Simulation summary

- CoPt5Mn2 (P3m1, No. 156): MVS calculated E_gap 0.0 eV